crystal & symmetry & method & formation energy [eV atom⁻¹] \\
\hline
monoclinic RbKCaPbO4 & P2/m & DFT-PBEsol & -1.70 \\
Zr6C2N & P-31m & optB88-vdW & -0.90 \\